Crystal & Space group & Method & Reuss bulk modulus at 300 K by PBEsol [GPa] \\
\hline
Lu$_{2}$Se$_{3}$ & Fddd & PBEsol, Reuss's bound at 300 K & 44.2 \\
GaKO$_{2}$ & P2$_{1}$2$_{1}$2$_{1}$ & PBEsol, Reuss's bound at 300 K & 56 \\
BCuS$_{2}$ & I$\bar{4}$2d & PBEsol, Reuss's bound at 300 K & 123 \\
BLiO$_{2}$ & P2$_{1}$/c & PBEsol, Reuss's bound at 300 K & 30.9 \\
NaSe$_{2}$Tl & I4/mcm & PBEsol, Reuss's bound at 300 K & 22.4 \\
Hf$_{4}$In$_{3}$ & P6/mmm & PBEsol, Reuss's bound at 300 K & 110 \\
Cs$_{2}$S$_{4}$SiZn & C2 & PBEsol, Reuss's bound at 300 K & 12 \\
AlCaN$_{3}$Si & Cc & PBEsol, Reuss's bound at 300 K & 169 \\
FLi$_{4}$N & I4$_{1}$/a & PBEsol, Reuss's bound at 300 K & 52.1 \\
LiNaS & P4/nmm & PBEsol, Reuss's bound at 300 K & 33.2 \\
ThNi8BeSi4 & I4/mcm & PBEsol, Reuss's bound at 300 K & 193.1 \\
NaO$_{2}$Sc & Fd$\bar{3}$m & PBEsol, Reuss's bound at 300 K & 114.7 \\